LAK gives MgGeAsP (#24) (remark: doubtful) a mean electron mass of 0.18 m_e. PBE predicts that SiGeS4O12 (#2) has a mean electron mass of 0.93 m_e. r2SCAN+rVV10 predicts that In3AlGa2Se6 (#8) (remark: doubtful: it relaxed to a cell whose proportions differ from the given one's by over 8%) has a mean electron mass of 0.25 m_e. PBE predicts that Ba2ZrTiO6 (P4mm) has a mean electron mass of 0.67 m_e. RPBE predicts that a 2D sheet of WSSe (#160) (1 layer thick) (remark: doubtful) has a mean electron mass of 0.66 m_e. PBEsol predicts that HfZr2TiS6O2 (#5) has a mean electron mass of 0.40 m_e. PBEsol gives BPS3O (P1) a mean electron mass of 0.59 m_e. r2SCAN+D3(BJ) gives a 2D sheet of HfSn2S5Se (#8) (2-layer slab) a mean electron mass of 1.05 m_e. PBE predicts that a 2D sheet of PbSeO3 (lead selenite) has a mean electron mass of 0.94 m_e. PBE+D3 gives CdGeI4 (Pm) a mean electron mass of 0.63 m_e. rev-vdW-DF2 predicts that W2S3Se (Pmn21) (remark: doubtful) has a mean electron mass of 0.47 m_e. SCAN predicts that B2TaNbO8 (#119) has a mean electron mass of 4.45 m_e. GLLB-SC gives a 2D sheet of W2MoS5Se (#8) (2-layer slab) a mean electron mass of 0.37 m_e. RPBE+D3 predicts that a 2D sheet of BiSbSe2Te (#160) (2-layer slab) has a mean electron mass of 0.10 m_e. r2SCAN predicts that Ga2HfMoO8 (#8) has a mean electron mass of 2.15 m_e. PBEsol gives SnSiGe2S8 (#5) a mean electron mass of 0.43 m_e.